Relaxed structures from a DFT study of Cd on Ga's site next to Zn on Ga's site in GaN (P63mc)

They can include metastable forms and reference structures, such as a clean host or a free molecule. Learned potentials proposed many of the starting structures, and made any amorphous part.

A periodic cell (CdGa148N150Zn, charge -2), relaxed in HSE06:
300
Lattice="15.9242 0 0 -7.9621 13.7908 0 0 0 15.534" pbc="T T T"
Ga -0.002 1.839 0.002
Ga 3.179 1.847 0.004
Ga 9.561 1.847 0.003
Ga 12.74 1.838 0.002
Ga -1.593 4.605 0.001
Ga 1.598 4.589 0.005
Ga 4.776 4.597 -0.001
Ga 7.963 4.596 -0.001
Ga 11.143 4.587 0.003
Ga 0.027 7.335 0.003
Ga 6.369 7.356 -0.001
Cd -1.572 10.101 0.036
Ga 1.623 10.099 0.003
Ga 4.787 10.112 0.005
Ga 7.951 10.114 0.004
Ga -6.365 12.869 0
Ga 3.177 12.867 0.001
Ga 6.368 12.873 0.002
N 0.005 7.273 1.922
N 3.189 7.353 1.949
N 1.665 10.15 1.922
N -0.002 1.837 1.955
N 3.181 1.842 1.957
N 6.37 1.843 1.953
N 9.557 1.844 1.958
N 12.739 1.839 1.955
N -1.602 4.584 1.954
N 1.602 4.579 1.956
N 4.779 4.596 1.954
N 7.962 4.597 1.954
N 11.143 4.592 1.958
N -3.193 7.351 1.955
N 6.371 7.354 1.954
N 9.551 7.353 1.954
N -4.802 10.112 1.955
N 4.798 10.114 1.956
N 7.957 10.115 1.957
N -6.372 12.873 1.955
N -3.196 12.894 1.955
N -0.001 12.881 1.955
N 3.191 12.886 1.954
N 6.37 12.874 1.955
N -1.651 10.147 2.182
Ga 1.592 0.919 2.587
Ga 4.774 0.922 2.588
Ga 7.963 0.914 2.586
Ga 11.147 0.92 2.588
Ga 14.33 0.92 2.588
Ga -0.002 3.683 2.583
Ga 3.185 3.677 2.591
Ga 6.37 3.677 2.586
Ga 9.554 3.678 2.591
Ga 12.739 3.677 2.588
Ga -1.58 6.449 2.576
Ga 1.579 6.439 2.578
Ga 4.771 6.439 2.584
Ga 7.962 6.436 2.586
Ga 11.152 6.438 2.586
Ga -3.19 9.2 2.618
Zn 0.015 9.185 2.613
Ga 3.175 9.204 2.578
Ga 6.371 9.194 2.591
Ga 9.551 9.195 2.588
Ga -4.768 11.947 2.582
Ga 1.587 11.934 2.576
Ga -1.601 11.953 2.618
Ga 4.772 11.951 2.583
Ga 7.962 11.952 2.587
N 1.59 0.921 4.543
N 4.773 0.928 4.546
N 7.964 0.927 4.545
N 11.148 0.922 4.544
N 14.331 0.92 4.543
N -0.001 3.676 4.541
N 3.186 3.678 4.546
N 6.369 3.68 4.543
N 9.552 3.679 4.545
N 12.737 3.675 4.544
N -1.595 6.432 4.544
N 1.595 6.429 4.542
N 4.778 6.435 4.541
N 7.96 6.435 4.543
N 11.141 6.43 4.545
N 3.191 9.194 4.542
N 6.37 9.192 4.546
N 9.545 9.193 4.546
N -4.78 11.953 4.545
N 1.594 11.956 4.544
N 4.778 11.953 4.541
N 7.96 11.953 4.543
N -3.215 9.18 4.586
N -1.596 11.984 4.586
N 0.014 9.185 4.656
Ga -1.585 10.109 5.142
Ga -0.001 1.841 5.175
Ga 3.183 1.841 5.177
Ga 6.369 1.839 5.175
Ga 9.554 1.839 5.176
Ga 12.738 1.839 5.177
Ga -1.593 4.602 5.17
Ga 1.591 4.601 5.172
Ga 4.776 4.599 5.176
Ga 7.961 4.598 5.177
Ga 11.146 4.597 5.176
Ga -3.185 7.351 5.183
Ga 0.001 7.364 5.18
Ga 3.178 7.359 5.168
Ga 6.367 7.355 5.175
Ga 9.554 7.355 5.175
Ga -4.783 10.112 5.186
Ga 1.584 10.108 5.18
Ga 4.773 10.112 5.172
Ga 7.959 10.113 5.177
Ga -6.369 12.871 5.173
Ga -3.187 12.877 5.186
Ga 0.003 12.873 5.183
Ga 3.18 12.869 5.17
Ga 6.367 12.871 5.175
N -0.001 1.838 7.13
N 3.182 1.84 7.131
N 6.369 1.842 7.13
N 9.556 1.841 7.131
N 12.74 1.838 7.132
N -1.594 4.59 7.127
N 1.593 4.592 7.129
N 4.778 4.597 7.131
N 7.961 4.597 7.132
N 11.145 4.594 7.131
N -3.188 7.348 7.14
N 0 7.339 7.147
N 3.187 7.354 7.127
N 6.37 7.354 7.131
N 9.551 7.354 7.13
N -4.788 10.116 7.141
N -1.603 10.119 7.131
N 1.606 10.121 7.147
N 4.781 10.115 7.129
N 7.959 10.115 7.131
N -6.375 12.874 7.128
N -3.193 12.879 7.141
N 0.004 12.877 7.139
N 3.19 12.876 7.127
N 6.37 12.873 7.13
Ga -0.005 9.196 7.74
Ga 1.591 0.92 7.766
Ga 4.776 0.923 7.767
Ga 7.962 0.921 7.765
Ga 11.147 0.919 7.765
Ga 14.331 0.919 7.766
Ga -0.001 3.678 7.763
Ga 3.184 3.678 7.765
Ga 6.369 3.678 7.767
Ga 9.554 3.677 7.767
Ga 12.74 3.677 7.765
Ga -1.592 6.431 7.764
Ga 1.593 6.434 7.763
Ga 4.775 6.437 7.764
Ga 7.961 6.436 7.767
Ga 11.145 6.435 7.765
Ga -3.182 9.197 7.759
Ga 3.186 9.194 7.763
Ga 6.368 9.194 7.765
Ga 9.551 9.193 7.766
Ga -1.594 11.948 7.759
Ga -4.782 11.954 7.765
Ga 1.597 11.954 7.764
Ga 4.776 11.952 7.763
Ga 7.961 11.953 7.766
N 1.591 0.92 9.719
N 4.777 0.926 9.716
N 7.962 0.927 9.715
N 11.148 0.921 9.718
N 14.332 0.919 9.72
N 0 3.675 9.717
N 3.186 3.677 9.717
N 6.37 3.678 9.72
N 9.553 3.678 9.719
N 12.738 3.676 9.718
N -1.595 6.427 9.712
N 1.6 6.43 9.714
N 4.78 6.434 9.718
N 7.961 6.435 9.72
N 11.14 6.432 9.715
N -3.188 9.193 9.715
N 0 9.194 9.705
N 3.193 9.19 9.714
N 6.371 9.193 9.717
N 9.548 9.191 9.716
N -4.784 11.956 9.712
N -1.593 11.955 9.715
N 1.598 11.958 9.711
N 4.779 11.953 9.717
N 7.961 11.953 9.719
Ga -3.185 7.351 10.344
Ga 0 7.353 10.338
Ga -4.78 10.115 10.346
Ga 1.594 10.114 10.338
Ga -3.188 12.873 10.346
Ga 0.003 12.873 10.344
Ga 0 1.84 10.357
Ga 3.185 1.839 10.357
Ga 6.37 1.838 10.359
Ga 9.554 1.839 10.357
Ga 12.738 1.839 10.357
Ga -1.593 4.597 10.357
Ga 1.592 4.597 10.355
Ga 4.777 4.597 10.357
Ga 7.962 4.597 10.358
Ga 11.147 4.597 10.357
Ga 3.185 7.355 10.355
Ga 6.369 7.355 10.357
Ga 9.555 7.355 10.359
Ga -1.59 10.112 10.358
Ga 4.777 10.113 10.355
Ga 7.962 10.113 10.357
Ga -6.37 12.871 10.359
Ga 3.185 12.871 10.357
Ga 6.369 12.871 10.357
N -0.001 1.838 12.309
N 3.182 1.84 12.306
N 6.37 1.839 12.309
N 9.557 1.841 12.306
N 12.74 1.838 12.308
N -1.592 4.59 12.306
N 1.593 4.59 12.302
N 4.778 4.596 12.308
N 7.962 4.597 12.309
N 11.146 4.593 12.306
N -3.187 7.338 12.282
N 0.002 7.335 12.276
N 3.187 7.353 12.302
N 6.37 7.355 12.308
N 9.554 7.355 12.309
N -4.793 10.121 12.285
N -1.591 10.112 12.31
N 1.61 10.121 12.276
N 4.784 10.116 12.302
N 7.959 10.115 12.306
N -6.374 12.874 12.309
N -3.2 12.88 12.285
N 0.014 12.882 12.281
N 3.191 12.875 12.306
N 6.37 12.872 12.309
Ga 1.593 0.919 12.948
Ga 4.775 0.916 12.949
Ga 7.965 0.915 12.95
Ga 11.147 0.918 12.947
Ga 14.332 0.919 12.946
Ga 0 3.679 12.947
Ga 3.183 3.677 12.947
Ga 6.369 3.675 12.948
Ga 9.556 3.676 12.947
Ga 12.74 3.678 12.947
Ga -1.592 6.44 12.939
Ga 1.59 6.434 12.944
Ga 4.775 6.437 12.948
Ga 7.963 6.437 12.948
Ga 11.152 6.435 12.95
Ga -3.203 9.182 12.933
Ga 0.025 9.179 12.932
Ga 3.185 9.196 12.944
Ga 6.369 9.195 12.947
Ga 9.556 9.197 12.949
Ga -4.773 11.95 12.944
Ga 1.589 11.949 12.939
Ga -1.591 11.973 12.933
Ga 4.776 11.951 12.947
Ga 7.962 11.951 12.948
N -3.368 9.088 14.817
N 0.197 9.08 14.812
N -1.592 12.164 14.817
N 1.588 0.921 14.9
N 11.151 0.922 14.898
N 14.332 0.919 14.898
N 4.758 0.956 14.896
N 7.981 0.957 14.897
N -0.001 3.673 14.899
N 3.188 3.676 14.896
N 6.37 3.682 14.899
N 9.554 3.678 14.898
N 12.739 3.672 14.898
N -1.597 6.43 14.884
N 1.623 6.395 14.884
N 4.784 6.431 14.897
N 7.958 6.433 14.899
N 11.124 6.4 14.897
N 3.235 9.188 14.884
N 6.373 9.192 14.896
N 9.513 9.192 14.896
N -4.78 11.953 14.896
N 1.595 11.959 14.884
N 4.781 11.955 14.899
N 7.959 11.955 14.9
Ga 6.37 1.837 15.529
Ga -3.203 7.344 15.528
Ga 3.183 7.356 15.527
Ga 9.556 7.355 15.529
Ga -4.796 10.098 15.53
Ga -3.181 12.895 15.53
Ga 0 12.893 15.528

A periodic cell (CdGa148N150Zn, net moment 2 μB), relaxed in DD-r2SCAN (18.4% exact exchange):
300
Lattice="15.8551 0 0 -7.9275 13.7309 0 0 0 15.4707" pbc="T T T"
Ga 3.201 1.827 0.002
Ga 6.357 1.832 0.002
Ga 9.526 1.83 0
Zn 12.634 1.873 0.044
Ga -1.65 4.623 0.024
Ga 1.632 4.616 0.022
Ga 4.767 4.576 0.001
Ga 7.933 4.575 0
Ga -3.185 7.334 0.002
Ga 0.003 7.337 0.005
Ga 3.183 7.329 0.004
Ga 6.346 7.318 0
Ga 9.507 7.326 0.001
Ga 4.751 10.049 0.002
Ga -4.756 10.061 0.002
Ga -1.584 10.073 0
Ga 1.584 10.068 0.001
Ga 7.926 10.062 0
Ga -6.331 12.789 0
Ga 6.316 12.753 0.009
Cd -0.027 1.819 0.051
N 3.168 1.83 1.946
N 6.343 1.832 1.945
N 9.513 1.831 1.945
N 4.754 4.575 1.945
N 7.928 4.577 1.944
N 11.099 4.582 1.947
N -3.174 7.328 1.945
N 0.001 7.326 1.948
N 3.172 7.323 1.946
N 6.342 7.322 1.944
N 9.51 7.326 1.945
N -4.759 10.071 1.944
N -1.587 10.071 1.944
N 1.585 10.068 1.945
N 4.756 10.066 1.945
N 7.926 10.073 1.944
N -6.344 12.822 1.944
N -3.173 12.817 1.943
N -0.001 12.816 1.943
N 3.169 12.813 1.945
N 6.339 12.818 1.948
N 12.682 1.835 2.032
N -1.589 4.587 1.958
N 1.583 4.579 1.954
N -0.013 1.843 2.168
Ga 1.593 0.914 2.621
Ga 4.759 0.916 2.58
Ga 7.931 0.916 2.577
Ga 11.104 0.919 2.587
Ga 14.238 0.916 2.638
Ga -0.009 3.686 2.635
Ga 3.17 3.659 2.587
Ga 6.344 3.662 2.579
Ga 9.517 3.661 2.577
Ga 12.68 3.654 2.597
Ga -1.589 6.417 2.587
Ga 1.586 6.415 2.587
Ga 4.758 6.407 2.58
Ga 7.928 6.407 2.579
Ga 11.096 6.408 2.579
Ga -3.172 9.158 2.58
Ga -0.001 9.158 2.58
Ga 3.169 9.155 2.581
Ga 6.342 9.153 2.579
Ga 9.511 9.155 2.579
Ga -4.758 11.902 2.579
Ga -1.585 11.903 2.577
Ga 1.586 11.902 2.577
Ga 4.751 11.9 2.582
Ga 7.924 11.906 2.583
N 4.757 0.917 4.523
N 7.925 0.915 4.521
N 11.086 0.911 4.539
N 3.169 3.663 4.53
N 6.341 3.662 4.522
N 9.511 3.663 4.523
N 12.683 3.673 4.548
N -1.588 6.417 4.529
N 1.586 6.413 4.528
N 4.756 6.408 4.523
N 7.926 6.408 4.523
N 11.096 6.413 4.524
N -3.172 9.158 4.523
N -0.002 9.156 4.524
N 3.169 9.154 4.523
N 6.341 9.153 4.522
N 9.512 9.155 4.522
N -4.757 11.9 4.523
N -1.587 11.901 4.521
N 1.582 11.898 4.522
N 4.754 11.897 4.526
N 7.927 11.9 4.528
N 1.599 0.91 4.561
N 14.258 0.903 4.581
N -0.002 3.686 4.571
Ga -0.002 1.833 5.157
Ga 3.178 1.832 5.171
Ga 6.343 1.831 5.155
Ga 9.508 1.831 5.158
Ga 12.672 1.833 5.165
Ga -1.594 4.59 5.179
Ga 1.59 4.586 5.175
Ga 4.758 4.578 5.157
Ga 7.928 4.577 5.155
Ga 11.094 4.582 5.16
Ga -3.176 7.328 5.158
Ga -0.001 7.328 5.16
Ga 3.173 7.326 5.159
Ga 6.342 7.323 5.157
Ga 9.511 7.325 5.156
Ga -4.758 10.07 5.156
Ga -1.587 10.072 5.157
Ga 1.584 10.071 5.157
Ga 4.755 10.067 5.155
Ga 7.926 10.068 5.155
Ga -6.341 12.81 5.169
Ga -3.171 12.816 5.155
Ga -0.001 12.816 5.155
Ga 3.167 12.815 5.158
Ga 6.338 12.807 5.175
N 0 1.833 7.109
N 3.175 1.833 7.112
N 6.342 1.832 7.1
N 9.507 1.833 7.102
N 12.677 1.833 7.111
N -1.589 4.584 7.119
N 1.59 4.582 7.115
N 4.759 4.579 7.1
N 7.925 4.578 7.1
N 11.091 4.582 7.103
N -3.174 7.327 7.102
N 0 7.326 7.103
N 3.172 7.324 7.102
N 6.341 7.322 7.101
N 9.511 7.324 7.1
N -4.758 10.069 7.1
N -1.587 10.07 7.101
N 1.584 10.069 7.101
N 4.755 10.064 7.099
N 7.926 10.065 7.098
N -6.342 12.812 7.11
N -3.171 12.815 7.099
N -0.002 12.816 7.099
N 3.167 12.812 7.101
N 6.34 12.807 7.115
Ga 1.585 0.916 7.733
Ga 4.761 0.914 7.734
Ga 7.926 0.915 7.734
Ga 11.092 0.914 7.73
Ga 14.266 0.916 7.728
Ga -0.001 3.663 7.734
Ga 3.176 3.664 7.735
Ga 6.343 3.662 7.734
Ga 9.51 3.663 7.734
Ga 12.676 3.665 7.731
Ga -1.588 6.416 7.737
Ga 1.585 6.414 7.736
Ga 4.757 6.408 7.735
Ga 7.927 6.407 7.734
Ga 11.096 6.41 7.735
Ga -3.172 9.156 7.735
Ga -0.001 9.157 7.735
Ga 3.17 9.154 7.734
Ga 6.341 9.152 7.733
Ga 9.512 9.153 7.734
Ga -4.754 11.898 7.734
Ga -1.586 11.901 7.734
Ga 1.582 11.899 7.734
Ga 4.75 11.894 7.731
Ga 7.928 11.893 7.732
N 1.586 0.914 9.681
N 4.761 0.913 9.677
N 7.926 0.914 9.677
N 11.091 0.911 9.672
N 14.266 0.912 9.678
N 0 3.663 9.682
N 3.177 3.664 9.676
N 6.343 3.661 9.679
N 9.51 3.662 9.677
N 12.677 3.667 9.67
N -1.587 6.417 9.678
N 1.585 6.413 9.679
N 4.757 6.407 9.68
N 7.927 6.407 9.679
N 11.097 6.411 9.678
N -3.171 9.155 9.679
N -0.001 9.155 9.68
N 3.169 9.152 9.678
N 6.341 9.151 9.678
N 9.513 9.153 9.678
N -4.752 11.897 9.676
N -1.586 11.9 9.679
N 1.581 11.898 9.677
N 4.748 11.891 9.67
N 7.93 11.89 9.67
Ga -0.003 1.828 10.299
Ga 3.178 1.833 10.299
Ga 6.345 1.83 10.312
Ga 9.511 1.831 10.309
Ga 12.672 1.836 10.292
Ga -1.595 4.583 10.293
Ga 1.593 4.582 10.295
Ga 4.76 4.577 10.313
Ga 7.928 4.576 10.313
Ga 11.093 4.579 10.311
Ga -3.175 7.326 10.313
Ga -0.001 7.326 10.312
Ga 3.173 7.324 10.311
Ga 6.343 7.321 10.312
Ga 9.512 7.323 10.313
Ga -4.757 10.068 10.311
Ga -1.586 10.07 10.312
Ga 1.585 10.07 10.312
Ga 4.755 10.065 10.31
Ga 7.927 10.064 10.312
Ga -6.342 12.806 10.297
Ga -3.17 12.815 10.312
Ga 0 12.816 10.313
Ga 3.168 12.813 10.307
Ga 6.338 12.8 10.284
N 3.184 1.837 12.238
N 9.51 1.833 12.249
N 12.667 1.842 12.229
N -1.595 4.589 12.231
N 1.598 4.583 12.239
N 11.092 4.582 12.25
N -6.344 12.799 12.237
N 3.172 12.809 12.247
N 6.338 12.786 12.218
N -0.003 1.828 12.265
N 6.346 1.831 12.256
N 4.759 4.577 12.259
N 7.928 4.577 12.257
N -3.174 7.325 12.257
N 0.001 7.324 12.258
N 3.173 7.321 12.256
N 6.342 7.32 12.257
N 9.511 7.323 12.257
N -4.757 10.066 12.256
N -1.586 10.07 12.258
N 1.585 10.067 12.256
N 4.755 10.059 12.254
N 7.926 10.063 12.257
N -3.172 12.815 12.257
N 0.001 12.815 12.257
Ga 1.609 0.9 12.849
Ga 14.235 0.89 12.808
Ga -0.004 3.684 12.817
Ga 4.762 0.916 12.887
Ga 7.933 0.916 12.891
Ga 11.096 0.912 12.887
Ga 3.174 3.66 12.884
Ga 6.346 3.66 12.891
Ga 9.515 3.66 12.89
Ga 12.679 3.668 12.897
Ga -1.589 6.412 12.884
Ga 1.588 6.411 12.884
Ga 4.759 6.406 12.891
Ga 7.929 6.406 12.891
Ga 11.095 6.407 12.893
Ga 6.341 9.15 12.89
Ga -3.171 9.155 12.889
Ga 0 9.156 12.891
Ga 3.169 9.152 12.888
Ga 9.512 9.152 12.89
Ga -4.756 11.896 12.886
Ga -1.584 11.901 12.891
Ga 1.587 11.9 12.891
Ga 4.751 11.891 12.881
Ga 7.923 11.896 12.88
N 14.11 0.774 14.712
N -0.004 3.9 14.748
N 1.723 0.839 14.755
N 4.782 0.914 14.833
N 7.932 0.914 14.835
N 11.055 0.871 14.804
N 3.173 3.66 14.836
N 6.346 3.661 14.836
N 9.514 3.662 14.835
N 12.681 3.738 14.811
N -1.582 6.443 14.832
N 1.593 6.428 14.833
N 4.758 6.405 14.837
N 7.927 6.406 14.836
N 11.089 6.424 14.837
N 3.166 9.147 14.834
N 6.342 9.147 14.836
N -3.168 9.158 14.834
N 0 9.158 14.836
N 9.511 9.156 14.836
N -4.744 11.884 14.832
N -1.583 11.9 14.835
N 1.579 11.888 14.835
N 4.736 11.865 14.829
N 7.928 11.894 14.832
Ga 11.1 4.584 15.468
Ga -3.166 12.814 15.468
Ga 0.004 12.815 15.468
Ga 3.165 12.812 15.468

A periodic cell (CdGa148N150Zn, charge -1, net moment 1 μB), relaxed in DD-r2SCAN (18.4% exact exchange):
300
Lattice="15.8551 0 0 -7.9275 13.7309 0 0 0 15.4707" pbc="T T T"
Ga -0.001 1.829 -0.001
Ga 3.17 1.831 -0.001
Ga -1.587 4.574 -0.001
Ga 4.756 4.576 -0.001
Ga 7.927 4.579 -0.001
Ga 11.097 4.578 -0.001
Ga -3.174 7.323 0.001
Ga -0.004 7.314 0.017
Ga 3.173 7.317 0.011
Ga -4.76 10.07 0
Ga -1.595 10.072 0.003
Ga 4.762 10.07 0.01
Ga -3.173 12.818 -0.001
Ga -0.006 12.826 0.013
Ga 3.173 12.822 0.009
N -0.001 1.829 1.944
N 3.168 1.831 1.944
N 6.339 1.834 1.943
N 9.513 1.835 1.942
N 12.685 1.831 1.943
N -1.587 4.572 1.943
N 1.584 4.571 1.942
N 4.755 4.576 1.944
N 7.927 4.579 1.944
N 11.098 4.577 1.944
N -3.174 7.32 1.945
N 6.343 7.323 1.943
N 9.512 7.324 1.943
N -4.762 10.071 1.945
N 1.586 10.071 1.945
N 7.927 10.07 1.943
N -6.345 12.816 1.943
N -3.178 12.82 1.944
N 6.344 12.817 1.941
N -0.002 7.314 1.959
N 3.172 7.318 1.953
N -1.592 10.072 1.952
N 4.761 10.071 1.953
N -0.003 12.823 1.956
N 3.175 12.82 1.952
Ga 1.585 0.914 2.578
Ga 4.755 0.917 2.577
Ga 7.926 0.922 2.577
Ga 11.097 0.92 2.577
Ga 14.269 0.914 2.577
Ga -0.001 3.659 2.577
Ga 3.17 3.66 2.578
Ga 6.341 3.663 2.578
Ga 9.512 3.663 2.578
Ga 12.682 3.661 2.577
Ga -1.591 6.403 2.576
Ga 1.586 6.401 2.576
Ga 4.759 6.406 2.578
Ga 7.927 6.409 2.578
Ga 11.096 6.408 2.578
Ga -3.175 9.154 2.574
Ga -0.001 9.156 2.571
Ga 3.169 9.155 2.575
Ga 6.344 9.153 2.578
Ga 9.512 9.155 2.578
Ga -4.759 11.901 2.577
Ga -1.591 11.904 2.573
Ga 1.585 11.9 2.573
Ga 4.759 11.903 2.578
Ga 7.927 11.9 2.577
N 1.585 0.914 4.522
N 4.755 0.919 4.519
N 7.926 0.926 4.516
N 11.097 0.922 4.518
N 14.269 0.915 4.522
N -0.001 3.658 4.521
N 3.171 3.66 4.521
N 6.342 3.664 4.521
N 9.512 3.664 4.522
N 12.682 3.661 4.521
N -1.593 6.4 4.515
N 1.588 6.398 4.513
N 4.761 6.405 4.519
N 7.928 6.409 4.523
N 11.096 6.407 4.521
N -3.177 9.151 4.516
N -0.001 9.153 4.519
N 3.171 9.153 4.521
N 6.346 9.152 4.52
N 9.511 9.153 4.521
N -4.759 11.901 4.519
N -1.592 11.906 4.511
N 1.585 11.903 4.518
N 4.761 11.903 4.516
N 7.927 11.9 4.522
Ga -0.002 7.311 5.131
Ga 3.17 7.317 5.145
Ga -1.593 10.076 5.141
Ga 4.76 10.072 5.147
Ga -0.007 12.822 5.141
Ga 3.174 12.82 5.145
Ga -0.001 1.829 5.157
Ga 3.171 1.83 5.157
Ga 6.34 1.833 5.157
Ga 9.512 1.833 5.158
Ga 12.683 1.831 5.156
Ga -1.587 4.574 5.156
Ga 1.585 4.573 5.157
Ga 4.756 4.576 5.157
Ga 7.927 4.578 5.158
Ga 11.098 4.578 5.157
Ga -3.172 7.323 5.153
Ga 6.342 7.323 5.159
Ga 9.513 7.324 5.158
Ga -4.757 10.07 5.155
Ga 1.585 10.072 5.154
Ga 7.928 10.069 5.158
Ga -6.342 12.814 5.158
Ga -3.173 12.818 5.156
Ga 6.342 12.815 5.159
N -0.001 1.827 7.101
N 3.168 1.831 7.1
N 6.337 1.837 7.098
N 9.514 1.835 7.1
N 12.687 1.832 7.098
N -1.586 4.569 7.098
N 1.584 4.569 7.1
N 4.755 4.574 7.098
N 7.927 4.58 7.101
N 11.099 4.578 7.1
N -3.168 7.319 7.092
N -0.001 7.296 7.062
N 3.169 7.306 7.079
N 6.341 7.324 7.102
N 9.515 7.325 7.102
N -4.758 10.072 7.093
N -1.598 10.081 7.075
N 1.585 10.074 7.106
N 4.767 10.075 7.082
N 7.93 10.07 7.1
N -6.343 12.815 7.101
N -3.178 12.821 7.092
N -0.013 12.834 7.067
N 3.184 12.827 7.078
N 6.343 12.815 7.102
Ga 1.586 0.913 7.735
Ga 4.756 0.915 7.738
Ga 7.923 0.92 7.738
Ga 11.099 0.918 7.736
Ga 14.268 0.914 7.736
Ga -0.001 3.657 7.735
Ga 3.171 3.659 7.735
Ga 6.341 3.663 7.736
Ga 9.513 3.664 7.737
Ga 12.683 3.66 7.735
Ga -1.586 6.402 7.728
Ga 1.584 6.405 7.727
Ga 4.754 6.405 7.736
Ga 7.928 6.411 7.737
Ga 11.103 6.41 7.737
Ga -0.02 9.136 7.66
Ga 3.187 9.139 7.713
Ga -3.168 9.155 7.738
Ga 6.343 9.157 7.736
Ga 9.519 9.157 7.737
Ga -4.752 11.9 7.736
Ga -1.583 11.912 7.744
Ga 1.578 11.938 7.713
Ga 4.751 11.9 7.732
Ga 7.928 11.899 7.737
N -0.164 8.993 9.561
N 3.311 9.05 9.606
N 1.572 12.124 9.597
N 1.584 0.913 9.68
N 4.745 0.935 9.68
N 14.27 0.913 9.681
N 7.915 0.979 9.676
N 11.116 0.955 9.678
N 0 3.652 9.681
N 3.17 3.659 9.68
N 6.342 3.673 9.679
N 9.515 3.675 9.679
N 12.683 3.662 9.678
N -1.603 6.373 9.674
N 1.591 6.391 9.677
N 4.774 6.38 9.678
N 7.932 6.412 9.68
N 11.096 6.401 9.68
N -3.212 9.116 9.651
N 6.368 9.154 9.679
N 9.517 9.157 9.68
N -4.754 11.903 9.68
N 4.749 11.9 9.679
N 7.928 11.902 9.681
N -1.582 11.988 9.653
Ga 0.001 1.823 10.314
Ga 3.166 1.831 10.315
Ga 6.331 1.848 10.313
Ga 9.514 1.844 10.309
Ga 12.691 1.84 10.316
Ga -1.59 4.56 10.316
Ga 1.587 4.566 10.314
Ga 4.759 4.568 10.315
Ga 7.928 4.582 10.312
Ga 11.099 4.579 10.313
Ga -3.17 7.327 10.311
Ga -0.015 7.258 10.324
Ga 3.19 7.299 10.311
Ga 6.343 7.323 10.309
Ga 9.519 7.326 10.311
Ga -4.739 10.068 10.311
Cd 1.58 10.117 10.345
Ga 4.768 10.058 10.307
Ga 7.939 10.071 10.315
Ga -6.337 12.812 10.313
Ga -3.159 12.824 10.308
Ga 6.337 12.811 10.312
Ga -0.02 12.87 10.304
Ga 3.167 12.852 10.306
Zn -1.618 10.122 10.352
N -0.001 1.828 12.26
N 3.167 1.832 12.261
N 6.337 1.838 12.261
N 9.514 1.837 12.259
N 12.686 1.832 12.262
N -1.586 4.572 12.262
N 1.584 4.575 12.261
N 4.755 4.575 12.262
N 7.927 4.58 12.258
N 11.099 4.578 12.26
N -3.171 7.322 12.261
N -0.002 7.317 12.265
N 3.172 7.319 12.262
N 6.341 7.323 12.257
N 9.513 7.324 12.258
N -4.756 10.069 12.259
N -1.585 10.071 12.348
N 4.752 10.065 12.259
N 7.928 10.07 12.26
N -6.343 12.815 12.259
N -3.171 12.82 12.261
N -0.001 12.829 12.263
N 3.166 12.819 12.26
N 6.338 12.813 12.259
N 1.575 10.066 12.492
Ga 1.585 0.913 12.892
Ga 4.756 0.914 12.89
Ga 7.925 0.919 12.891
Ga 11.096 0.916 12.891
Ga 14.268 0.912 12.891
Ga -0.001 3.659 12.892
Ga 3.17 3.661 12.893
Ga 6.342 3.664 12.893
Ga 9.513 3.664 12.89
Ga 12.682 3.661 12.894
Ga -1.589 6.407 12.895
Ga 1.585 6.411 12.896
Ga 4.756 6.407 12.892
Ga 7.928 6.411 12.889
Ga 11.101 6.411 12.89
Ga 3.172 9.147 12.928
Ga -3.161 9.16 12.897
Ga -0.024 9.152 12.943
Ga 6.34 9.156 12.889
Ga 9.517 9.156 12.889
Ga -4.75 11.899 12.887
Ga -1.58 11.895 12.898
Ga 1.574 11.913 12.929
Ga 4.746 11.897 12.888
Ga 7.926 11.9 12.89
N 1.584 0.915 14.837
N 4.754 0.92 14.837
N 7.925 0.925 14.839
N 11.099 0.92 14.838
N 14.269 0.915 14.837
N -0.001 3.658 14.837
N 3.17 3.661 14.838
N 6.342 3.665 14.838
N 9.512 3.665 14.836
N 12.682 3.661 14.838
N -1.589 6.402 14.842
N 1.585 6.405 14.844
N 4.758 6.405 14.839
N 7.927 6.409 14.835
N 11.096 6.406 14.837
N 6.344 9.154 14.837
N 9.51 9.154 14.836
N -4.758 11.901 14.836
N 4.754 11.9 14.839
N 7.927 11.901 14.836
N -3.184 9.149 14.852
N -0.014 9.137 14.894
N 3.189 9.143 14.876
N -1.586 11.911 14.856
N 1.583 11.922 14.878
Ga 6.34 1.834 15.468
Ga 9.512 1.834 15.468
Ga 12.684 1.831 15.469
Ga 1.585 4.574 15.469
Ga 6.342 7.324 15.468
Ga 9.513 7.324 15.468
Ga 1.584 10.069 15.459
Ga 7.928 10.069 15.468
Ga -6.342 12.814 15.468
Ga 6.34 12.814 15.467
